Calculations on SrAg2SiSe3S (P1) with r²SCAN (remark: signs depend on the cell's orientation) yield a second-harmonic coefficient (d31) of -0.98 pm/V, a second-harmonic coefficient (d14) of -0.74 pm/V, a second-harmonic coefficient (d12) of 0.73 pm/V and a second-harmonic coefficient (d32) of 0.50 pm/V.
Calculations on YSi3N5 (P212121) with r²SCAN (remark: signs depend on the cell's orientation) yield a second-harmonic coefficient (d14) of -1.16 pm/V.
Calculations on AgInSnTe₄ (#82) with r²SCAN (remark: signs depend on the cell's orientation) yield a second-harmonic coefficient (d14) of 204 pm/V and a second-harmonic coefficient (d31) of -104 pm/V.
Calculations on ClO₄PbRe (#31) with r²SCAN (remark: signs depend on the cell's orientation) yield a second-harmonic coefficient (d31) of -2.43 pm/V, a second-harmonic coefficient (d32) of -0.73 pm/V and a second-harmonic coefficient (d33) of -0.38 pm/V.
With r²SCAN, we obtain for GaIrS₂Sn (#8) (remark: signs depend on the cell's orientation) a second-harmonic coefficient (d11) of 118 pm/V, a second-harmonic coefficient (d12) of 76.0 pm/V, a second-harmonic coefficient (d32) of -63.9 pm/V, a second-harmonic coefficient (d13) of 53.7 pm/V, a second-harmonic coefficient (d31) of -31.2 pm/V and a second-harmonic coefficient (d33) of -11.4 pm/V.
With r²SCAN, we obtain for Ag₂AsInS₄ (#1) (remark: signs depend on the cell's orientation) a second-harmonic coefficient (d11) of -126 pm/V, a second-harmonic coefficient (d23) of -109 pm/V, a second-harmonic coefficient (d14) of 57.5 pm/V, a second-harmonic coefficient (d13) of -56.6 pm/V, a second-harmonic coefficient (d22) of 49.0 pm/V and a second-harmonic coefficient (d31) of -46.5 pm/V.
Calculations on Sr2MgBiSb (Cmc21) with r²SCAN (remark: signs depend on the cell's orientation) yield a second-harmonic coefficient (d33) of -13.8 pm/V, a second-harmonic coefficient (d31) of 10.1 pm/V and a second-harmonic coefficient (d32) of -9.40 pm/V.
With r²SCAN, we obtain for CuScAs2O7 (C2) (remark: signs depend on the cell's orientation) a second-harmonic coefficient (d23) of 28.6 pm/V, a second-harmonic coefficient (d14) of 5.31 pm/V, a second-harmonic coefficient (d16) of -2.54 pm/V and a second-harmonic coefficient (d22) of 0.21 pm/V.
Calculations on ordered GaAs₀.₇₅P₀.₂₅ (#215) with r²SCAN (remark: signs depend on the cell's orientation) yield a second-harmonic coefficient (d14) of -83.5 pm/V.
Calculations on ordered Ga₀.₅Al₀.₅PO₄ (#5) with r²SCAN (remark: signs depend on the cell's orientation) yield a second-harmonic coefficient (d16) of -0.39 pm/V, a second-harmonic coefficient (d14) of -0.25 pm/V, a second-harmonic coefficient (d23) of 0.17 pm/V and a second-harmonic coefficient (d22) of -0.09 pm/V.
Calculations on O₇STe₂ (#31) with r²SCAN (remark: signs depend on the cell's orientation) yield a second-harmonic coefficient (d33) of 9.05 pm/V, a second-harmonic coefficient (d32) of 4.70 pm/V and a second-harmonic coefficient (d31) of -1.65 pm/V.
Calculations on Ga3AlN4 (Cm) with r²SCAN (remark: signs depend on the cell's orientation) yield a second-harmonic coefficient (d31) of 1.64 pm/V, a second-harmonic coefficient (d32) of -1.40 pm/V, a second-harmonic coefficient (d33) of -0.90 pm/V, a second-harmonic coefficient (d12) of -0.89 pm/V, a second-harmonic coefficient (d13) of -0.34 pm/V and a second-harmonic coefficient (d11) of 0.12 pm/V.
With r²SCAN, we obtain for BeTe₂Zn (#122) (remark: signs depend on the cell's orientation) a second-harmonic coefficient (d14) of 25.4 pm/V.
Calculations on As₂Ba₄S (#122) with r²SCAN (remark: signs depend on the cell's orientation) yield a second-harmonic coefficient (d14) of 11.8 pm/V.
Calculations on Al₅P₃S₃ (#25) with r²SCAN (remark: signs depend on the cell's orientation) yield a second-harmonic coefficient (d32) of -10.6 pm/V, a second-harmonic coefficient (d31) of 9.88 pm/V and a second-harmonic coefficient (d33) of 3.07 pm/V.
With r²SCAN, we obtain for In₂S₃ (#109) (remark: signs depend on the cell's orientation) a second-harmonic coefficient (d33) of 8.69 pm/V and a second-harmonic coefficient (d31) of -2.05 pm/V.
Calculations on AsBO₅Pb (#144) with r²SCAN (remark: signs depend on the cell's orientation) yield a second-harmonic coefficient (d33) of 1.29 pm/V, a second-harmonic coefficient (d22) of -0.99 pm/V, a second-harmonic coefficient (d31) of -0.87 pm/V and a second-harmonic coefficient (d11) of 0.05 pm/V.
Calculations on AgAlP₂S₆ (#43) with r²SCAN (remark: signs depend on the cell's orientation) yield a second-harmonic coefficient (d33) of 6.26 pm/V, a second-harmonic coefficient (d32) of 2.35 pm/V and a second-harmonic coefficient (d31) of -1.34 pm/V.
Calculations on dittmarite-type KMgPO₄·H₂O with r²SCAN (remark: signs depend on the cell's orientation) yield a second-harmonic coefficient (d33) of 1.16 pm/V, a second-harmonic coefficient (d31) of -0.37 pm/V and a second-harmonic coefficient (d32) of -0.21 pm/V.
Calculations on CaC2O2N2 (R3c) with r²SCAN (remark: signs depend on the cell's orientation) yield a second-harmonic coefficient (d22) of -3.49 pm/V, a second-harmonic coefficient (d31) of 0.26 pm/V and a second-harmonic coefficient (d33) of 0.23 pm/V.
Calculations on ordered Sr₂.₅Ca₀.₅AlO₄F (#42) with r²SCAN (remark: signs depend on the cell's orientation) yield a second-harmonic coefficient (d33) of 0.12 pm/V, a second-harmonic coefficient (d32) of -0.09 pm/V and a second-harmonic coefficient (d31) of -0.01 pm/V.
Calculations on LaY15O24 (C2) with r²SCAN (remark: signs depend on the cell's orientation) yield a second-harmonic coefficient (d16) of 0.28 pm/V, a second-harmonic coefficient (d23) of -0.07 pm/V, a second-harmonic coefficient (d22) of -0.06 pm/V and a second-harmonic coefficient (d14) of -0.01 pm/V.
With r²SCAN, we obtain for ordered SnSe₀.₅S₁.₅ (#8) (remark: signs depend on the cell's orientation) a second-harmonic coefficient (d32) of -6.73 pm/V, a second-harmonic coefficient (d11) of -4.72 pm/V, a second-harmonic coefficient (d13) of -3.20 pm/V, a second-harmonic coefficient (d33) of 0.86 pm/V, a second-harmonic coefficient (d31) of -0.13 pm/V and a second-harmonic coefficient (d12) of -0.06 pm/V.
Calculations on YAgMgF6 (P42nm) with r²SCAN (remark: signs depend on the cell's orientation) yield a second-harmonic coefficient (d33) of -0.20 pm/V and a second-harmonic coefficient (d31) of 0.01 pm/V.
Calculations on CuGaGeS4 (I-4) with r²SCAN (remark: signs depend on the cell's orientation) yield a second-harmonic coefficient (d14) of 22.6 pm/V and a second-harmonic coefficient (d31) of 7.60 pm/V.
With r²SCAN, we obtain for O₃Sr (#41) (remark: signs depend on the cell's orientation) a second-harmonic coefficient (d33) of -3.45 pm/V, a second-harmonic coefficient (d32) of 1.69 pm/V and a second-harmonic coefficient (d31) of 0.55 pm/V.
With r²SCAN, we obtain for ordered AgGaSe₀.₅S₁.₅ (#5) (remark: signs depend on the cell's orientation) a second-harmonic coefficient (d23) of 18.3 pm/V, a second-harmonic coefficient (d14) of 13.5 pm/V, a second-harmonic coefficient (d16) of -11.8 pm/V and a second-harmonic coefficient (d22) of 3.92 pm/V.
With r²SCAN, we obtain for RhSbSe (P213) (remark: signs depend on the cell's orientation) a second-harmonic coefficient (d14) of -15.4 pm/V.
With r²SCAN, we obtain for BiGeO₆Sb (#149) (remark: signs depend on the cell's orientation) a second-harmonic coefficient (d22) of -0.69 pm/V.
Calculations on GaO₆Tb₃ (#36) with r²SCAN (remark: signs depend on the cell's orientation) yield a second-harmonic coefficient (d33) of -1.88 pm/V, a second-harmonic coefficient (d31) of 1.15 pm/V and a second-harmonic coefficient (d32) of 0.88 pm/V.
With r²SCAN, we obtain for ordered AgIn₀.₅Al₀.₅Te₂ (#82) (remark: signs depend on the cell's orientation) a second-harmonic coefficient (d14) of -93.9 pm/V and a second-harmonic coefficient (d31) of -24.6 pm/V.
With r²SCAN, we obtain for Cu₃NbSe₂Te₂ (#35) (remark: signs depend on the cell's orientation) a second-harmonic coefficient (d31) of 33.8 pm/V, a second-harmonic coefficient (d33) of -20.7 pm/V and a second-harmonic coefficient (d32) of -13.8 pm/V.